Computed values

monoclinic LuCuW2O8 (P2/c) by r2SCAN shifted to the HSE06 gap → computed E_onset − Eg 0.23 eV, direct absorption onset at α = 10 μm⁻¹ 2.47 eV, direct absorption coefficient at 589 nm 0.00 per μm, photovoltaic efficiency limit of a 0.5 μm film from direct optical transitions 14.7 %
orthorhombic Y2ZrSe5 (Pnma) by r2SCAN shifted to the HSE06 gap → computed E_onset − Eg 0.40 eV, direct absorption onset at α = 10 μm⁻¹ 2.50 eV, direct absorption coefficient at 589 nm 1.3 per μm, photovoltaic efficiency limit of a 0.5 μm film from direct optical transitions 18.5 %
Na5RhO4 (C2/m) by r2SCAN shifted to the HSE06 gap → computed E_onset − Eg 0.15 eV, direct absorption onset at α = 10 μm⁻¹ 3.01 eV, direct absorption coefficient at 589 nm 1.7 per μm, photovoltaic efficiency limit of a 0.5 μm film from direct optical transitions 14.1 %
anti-Ruddlesden-Popper Ca4P2O by r2SCAN shifted to the HSE06 gap → computed E_onset − Eg 0.25 eV, direct absorption onset at α = 10 μm⁻¹ 3.11 eV, direct absorption coefficient at 589 nm 0.00 per μm, photovoltaic efficiency limit of a 0.5 μm film from direct optical transitions 14.0 %
BaTiN2 (P4/nmm) by r2SCAN shifted to the HSE06 gap → computed E_onset − Eg 0.25 eV, direct absorption onset at α = 10 μm⁻¹ 2.86 eV, direct absorption coefficient at 589 nm 7.9 per μm, photovoltaic efficiency limit of a 0.5 μm film from direct optical transitions 19.6 %
BaLa2VO5 (Immm) by r2SCAN+U shifted to the HSE06 gap → computed E_onset − Eg 0.14 eV, direct absorption onset at α = 10 μm⁻¹ 1.83 eV, direct absorption coefficient at 589 nm 15 per μm, photovoltaic efficiency limit of a 0.5 μm film from direct optical transitions 27.2 %
AgMg2GaSe4 (I-42m) by r2SCAN+rVV10 shifted to the HSE06 gap → computed E_onset − Eg 0.10 eV, direct absorption onset at α = 10 μm⁻¹ 3.53 eV, direct absorption coefficient at 589 nm 0.00 per μm, photovoltaic efficiency limit of a 0.5 μm film from direct optical transitions 10.1 %
monoclinic Ba2Ti3S8 (C2/m) by r2SCAN+rVV10 shifted to the HSE06 gap → computed E_onset − Eg 0.03 eV, direct absorption onset at α = 10 μm⁻¹ 1.99 eV, direct absorption coefficient at 589 nm 9.0 per μm, photovoltaic efficiency limit of a 0.5 μm film from direct optical transitions 29.3 %